We ran r²SCAN on $\mathrm{Se_{S}}$ in 2H-MoS$_{2}$ (2H polytype, at the measured lattice, charge 0) and found that its average partial charge from Bader analysis of 3 molybdenum atoms 2.5 Å away from the defect center is 1.20 e, its average partial charge from Bader analysis of 7 sulfur atoms 3.2 Å away from the defect center is -0.63 e, its average partial charge from Bader analysis of 3 sulfur atoms 3.4 Å away from the defect center is -0.63 e, its average partial charge from Bader analysis of 2 molybdenum atoms 4.0 Å away from the defect center is 1.24 e and its average partial charge from Bader analysis of 2 sulfur atoms 4.6 Å away from the defect center is -0.62 e.